Simulation summary

Task: estimate the EAM (force field) result for W2Mo in Fmmm, orthorhombic (+1.5% uniaxial strain along [010], other dimensions held).
Answer: E_strain 5.334 meV/atom and stress along the uniaxial loading direction (positive for tension) 7.091 GPa

Q: What does r2SCAN give for Cu2CdTiSe4 in I-42m, tetragonal (remark: without LO-TO splitting)?
A: The highest-frequency Γ mode without LO–TO splitting is 326 cm-1.